First-principles data

Crystal	Space group	System	Functional	Result
1T-NbSe$_2$	-	ultrathin sheet, 1 monolayer	PBE+D3(BJ)	electronic density of states near the Fermi level (within about 0.2 eV) 0.692 states/eV per atom
TiPS$_3$	R-3	-	optB86b-vdW	calculated bandgap energy 0.00 eV